Calculated properties

Crystal; Symmetry; System; experiment; Method; Remark; Result
GaAlN2; Cm; -; -; DFT (PBE); -; formation energy per atom -0.93 eV per atom
α-Sn; Fd-3m; (001) surface, 6.6 Å film, hydrogen-capped; -; revPBE; -; electron affinity (EA) 4.01 eV
B1 CsBr; -; -; CsBr (cubic, Pm-3m): bulk modulus = 16 GPa (polycrystal, 293 K); DFT-LDA; -; incompressibility 18 GPa
GaBP2; Pmc21; -; -; revPBE; doubtful: the gap is so narrow that the bands may be inverted; hole effective mass (harmonic mean over directions) 0.324 m_e
trigonal HfTe2; No. 164; -; -; PBE+D3(BJ); -; formation energy per atom -0.82 eV per atom
orthorhombic MoW2Ta; No. 35; -; -; PET-OMAD-S (machine-learned potential); -; incompressibility 255 GPa
(100) rutile SnO2 surface; -; 4.8 Å film; -; DFT (PBEsol); -; "mean NN distance 2.019 angstrom; separation of the film's two opposite outermost atomic planes 4.459 angstrom; minimum distance between any two atoms 2.013 angstrom"
alpha-quartz SiO2; P3121; Ga substituting for Si, 1 in 9; -; PBE+D4; -; "net μ_spin per cell 1 μ_B; max. atomic spin moment ms 0.198 μ_B"
(100) tetragonal In3P2As surface; No. 119; 6.3 Å film; -; HSE06@PBE; -; electron affinity (EA) 4.38 eV
monoclinic SnMg2SiN4; No. 7; neutral missing nitrogen atom (v_N) (site 1 of 4), 32-atom cell, from the pure elements; -; PET-OMat-S (machine-learned potential); -; formation enthalpy 3.93 eV
6H-SiC; No. 186; antimony incorporated on the silicon sublattice (Sb_Si) (site 1 of 3), 16.7% Sb; -; DFT (PBEsol); -; "net μ_spin per cell 1 μ_B; max. atomic spin moment ms 0.749 μ_B"
orthorhombic SnGe3; No. 31; -; -; PET-OMat-S (machine-learned potential); -; formation energy per atom 0.03 eV per atom
orthorhombic perovskite MgGeO3; -; -; MgGeO3 (phase not stated): formation enthalpy = -1208.3 kJ/mol (298 K); DFT-LDA; doubtful: it includes the strain energy of another functional's geometry; formation energy per atom -2.48 eV per atom
trigonal GaAl2In3N6; No. 157; -; -; DFT (PBEsol); -; "hole effective mass (harmonic mean over directions) 0.339 m_e; GH 73.90 GPa; modulus of elasticity (Hill average) 192.0 GPa; maximum zone-centre phonon frequency ω_max of the modelled cell 698.2 cm⁻¹; ΔE_mix vs. P3m1 InGaN2 and P3m1 InAlN2 -0.794 meV per atom; Poisson's ratio (Voigt–Reuss–Hill average) 0.299"
(10-10) trigonal Mo2AlKO8 surface; No. 164; 9.7 Å film; -; DFT (PBEsol); -; IP 6.37 eV
(100) tetragonal Al2GaAs3 surface; No. 119; 8.0 Å film; -; r2SCAN meta-GGA; -; calculated bandgap 1.38 eV